Si4CGe3 (Pmm2) by PBEsol+D3 -> average DOS within approximately ±0.4 eV of the Fermi level 0.098 states/eV per atom
Cu4GaGe (Imma) by PET-MAD-S 1.6 (machine-learned potential) -> polycrystalline shear modulus in the Voigt-Reuss-Hill approximation 41.57 GPa, Young's modulus (Voigt–Reuss–Hill average) 111.6 GPa, VRH Poisson's ratio 0.342
triclinic Y2C2Se (P-1, No. 2), O_C center (site 2 of 2), 1 in 12 by DFT (PBEsol) -> cell length a 3.958 Å, lattice constant b 6.719 Å, cell length c 7.057 Å, mean separation between the doped site and its nearest neighbour (NN) 1.411 Å, atomic volume change ΔΩ/Ω_0 -0.442 %
triclinic AuAlClBr3 (P1, No. 1), atomically thin sheet, 2 layers by HSE06+D3 (remark: doubtful) -> E_vac − E_CBM 3.67 eV
trigonal Ru2RhAl3(10-10) surface (P-3m1, No. 164), 14.6 Å film by HSE06 hybrid DFT -> computed bandgap 0.00 eV
L12 AuCu3(311) surface (Pm-3m, No. 221), 5.6 Å film by HSE06 hybrid DFT -> computed bandgap 0.00 eV [expt.: bulk AuCu3 (Pm-3m): band gap 0 eV (a metal, no gap)]
tetragonal ordered AuIn0.5Al1.5 (P-4m2, No. 115), Ge_In center, 1 in 4 by PET-MAD-S 1.6 (machine-learned potential) -> substitutional energy 0.33 eV
fluorite-type HgF2 by HSE06 hybrid DFT -> computed bandgap 2.90 eV
TiTa6W5 (Immm), (001) surface, 6.8 Å film by DFT (PBEsol) -> E_vac − E_F 4.91 eV
orthorhombic ZrTl2Ga (Fmmm, No. 69) by PET-MAD-S 1.6 (machine-learned potential) -> V/N 21.8 Å³/atom
monoclinic Bi3InS6 (Cm, No. 8), Zn_Bi center (site 3 of 3), 1 in 9 by r2SCAN+rVV10 (remark: doubtful: the moment doesn't fit the electron count, so bands are partly filled on this k-mesh) -> net spin magnetic moment per cell 0.647 μB, max. atomic spin moment m_s 0.092 μB
tetragonal Au8Al(101) surface (I4/mmm, No. 139), 10.8 Å film by DFT (PBEsol) -> E_vac − E_F 5.13 eV
In3Ga5P2Sb6 (Pmm2), neutral Ga-on-Sb antisite (site 3 of 6), 32-atom cell, from the pure elements by PET-OMat-S+D3(BJ) (machine-learned potential) -> ΔE_f 0.78 eV
hexagonal HfAu2Al (P6_3/mmc, No. 194) by HSE06 hybrid DFT (remark: doubtful: it includes the strain energy of another functional's geometry) -> enthalpy of formation -0.52 eV atom⁻¹
chalcopyrite CdSiAs2, Mo_Cd center, 1 in 8 by r2SCAN meta-GGA -> computed widest band gap in the vicinity of the Fermi level 0.449 eV, computed energy gap between occupied and unoccupied states 0.347 eV [expt.: undoped CdSiAs2 (chalcopyrite, I-42d): band gap 1.55 eV]
Sc3Pt2Sn3 (P-62m), (10-10) surface, 6.4 Å film by r2SCAN meta-GGA -> surface energy 1.44 J/m2
trigonal TaWS2Se2 (P3m1, No. 156), In_W center, 1 in 4 by r2SCAN+D3(BJ) -> cell length a 3.388 Å, cell length c 12.56 Å, average bond length at the dopant site (6 nearest neighbors) 2.635 Å, atomic volume change ΔΩ/Ω_0 4.097 %
trigonal PtSeTe (P-3m1, No. 164), Se_Pt^× center (next to 3 Se and 3 Te), 36-atom cell, from the pure elements by r2SCAN+D3(BJ) -> ΔE_f 1.80 eV
Au2In3 (P63/mmc), (0001) surface, 6.6 Å film by mBEEF (remark: doubtful: the k-mesh, or the interpolation on it, may be too coarse) -> E_vac − E_F 3.97 eV
tetragonal Ca2Rh3CuSb4 (P-4m2, No. 115), v_Sb^× center (site 1 of 3), 30-atom cell, from the pure elements by DFT (PBEsol) -> ΔE_f 1.91 eV
trigonal In5GaSe4S2 (P3m1, No. 156), v_In^× center (site 3 of 5), 36-atom cell, from the pure elements by GAM (remark: doubtful: it includes the strain energy of another functional's geometry) -> ΔE_f 1.84 eV
rhombohedral MgNiO3 (R-3, No. 148) by DFT (PBEsol) (remark: doubtful) -> average electron effective mass 3.76 m0
monoclinic Au3Ag4Sn2 (C2/m, No. 12), v_Au^× center (next to 8 Ag and 4 Sn), 36-atom cell by r2SCAN meta-GGA -> average DOS within approximately ±0.4 eV of the Fermi level 0.304 states/eV per atom
Sc2AgAl2 (P4/mbm), Pt substituting for Ag, 1 in 6 by r2SCAN meta-GGA -> cell length a 6.701 Å, cell length c 4.326 Å, average bond length at the dopant site (4 nearest neighbors) 2.550 Å, atomic volume change ΔΩ/Ω_0 -0.952 %
tetragonal La2ScAg(110) surface (P4mm, No. 99), 5.0 Å film by DFT (PBEsol) -> average DOS within approximately ±0.2 eV of the Fermi level 1.540 states/eV per atom
Ir6NiGa5, (001)-oriented slab, about 13 Å thick ({110} on the underlying cubic axes) by r2SCAN meta-GGA (remark: doubtful) -> E_vac − E_F 5.12 eV
tetragonal Rb2SnBrCl5 (I4mm, No. 107) by HSE06 hybrid DFT -> average electron effective mass 0.51 m0
tetragonal Y3AuZn2 (P4/mmm, No. 123), v_Zn^× center, 24-atom cell, from the pure elements by r2SCAN meta-GGA -> ΔE_f 1.44 eV
rhombohedral Sc2IrNi3 (R-3m, No. 166) by DFT (PBEsol) -> average DOS within approximately ±0.4 eV of the Fermi level 0.890 states/eV per atom, polycrystalline shear modulus in the Voigt-Reuss-Hill approximation 73.54 GPa, Young's modulus (Voigt–Reuss–Hill average) 194.2 GPa, C11 280.1 GPa, C12 133.3 GPa, C13 122.0 GPa
monoclinic ordered Hg0.2Zn0.8S0.4Te0.6(010) surface (Cm, No. 8), 4.1 Å film by DFT-LDA -> ionization potential (IP) 5.76 eV
RuPt (P-6m2), neutral Pt vacancy, 36-atom cell by r2SCAN meta-GGA -> average outward displacement of the defect's nearest neighbors -0.070 Å, maximum host-atom displacement 0.094 Å
Au5Cu4Ge (P4/mmm), (110) surface, 6.6 Å film by r2SCAN meta-GGA -> E_vac − E_F 4.95 eV